Within r²SCAN, perovskite CaTcO3 is found to have a distance to the convex hull of 0.0 meV/atom, a cohesive energy per atom of 5.81 eV per atom and a ρ_calc of 5.33 g/cm^3.